A two-dimensional structure of antimony trisulfide (Sb₂S₃) (Pnma) (2 ML) was studied in PBE, where its ionization energy equals 5.5 eV.
The (1 0 0) facet of tetragonal perovskite strontium hafnate (11.6 Å thin film) was studied in PBEsol, where its ionization energy equals 5.8 eV.
The (0 1 0) facet of Ge₂N₂O (Cmc2₁) (5.8 Å thin film) was studied in PBE, where its ionization energy equals 6.4 eV.
Within PBE, the (0 1 0) facet of orthorhombic barium iodide (5.4 Å thin film) is found to have an ionization energy of 6.7 eV.